DFT results

[r²SCAN+rVV10] Ba₃P₂S₈ (No. 164): valence-band separation Ev1 − Ev2 = 0.23 eV
[r²SCAN+rVV10] C₁₁H₁₆N₄O (No. 2): valence-band separation Ev1 − Ev2 = 0.02 eV
[r²SCAN+rVV10] CaSc₂Po₄ (No. 10): valence-band separation Ev1 − Ev2 = 0.01 eV
[r2SCAN meta-GGA] Ca₂Bi₂O₅ (No. 2): valence-band separation Ev1 − Ev2 = 0.01 eV
[r2SCAN meta-GGA] Y2Mo4O15 (P21/c): valence-band separation Ev1 − Ev2 = 0.00 eV
[r2SCAN meta-GGA] α-Na₂PtO₃: valence-band separation Ev1 − Ev2 = 0.00 eV
[r²SCAN+rVV10] Hg₂C₂S₃I₄ (No. 14): valence-band separation Ev1 − Ev2 = 0.00 eV
[r²SCAN+rVV10] RaRe2O8 (P-3m1): valence-band separation Ev1 − Ev2 = 0.00 eV
[r²SCAN+rVV10] C₁₂H₂₀Ge₂O₂ (No. 14): valence-band separation Ev1 − Ev2 = 0.00 eV
[r²SCAN+rVV10] C₁₀H₆O₄ (No. 14): valence-band separation Ev1 − Ev2 = 0.00 eV
[r²SCAN+rVV10] C₁₈H₁₃BrS (No. 2): valence-band separation Ev1 − Ev2 = 0.12 eV
[r2SCAN meta-GGA] B-type AlP₃O₉ (No. 14): valence-band separation Ev1 − Ev2 = 0.00 eV
[r2SCAN meta-GGA] Cs₂VOF₅ (No. 107): valence-band separation Ev1 − Ev2 = 0.00 eV
[r2SCAN meta-GGA] CsRb₂KAu₄ (No. 166): valence-band separation Ev1 − Ev2 = 1.85 eV
[r2SCAN meta-GGA] Li4P2O8·4H2O (P21/c): valence-band separation Ev1 − Ev2 = 0.00 eV
[r2SCAN meta-GGA] SrCaOTe (No. 129): valence-band separation Ev1 − Ev2 = 0.01 eV
[r2SCAN meta-GGA] BaAl₂O(BO₃)₂ (No. 155): valence-band separation Ev1 − Ev2 = 0.00 eV
[r2SCAN meta-GGA] Pb₂LaSbO₆ (No. 148): valence-band separation Ev1 − Ev2 = 0.00 eV
[r²SCAN+rVV10] C₁₂H₁₀Cl₃N₂Sb (No. 2): valence-band separation Ev1 − Ev2 = 0.18 eV
[r2SCAN meta-GGA] CsK₂F₃ (No. 164): valence-band separation Ev1 − Ev2 = 0.00 eV
[r²SCAN+rVV10] Y2NBrCl2 (C2/m): valence-band separation Ev1 − Ev2 = 0.37 eV
[r2SCAN meta-GGA] KAgGeF₆ (No. 149): valence-band separation Ev1 − Ev2 = 0.00 eV
[r²SCAN+rVV10] ThHTeBr (No. 160): valence-band separation Ev1 − Ev2 = 0.23 eV
[r2SCAN meta-GGA] Bi₂O₃ (No. 1): valence-band separation Ev1 − Ev2 = 0.11 eV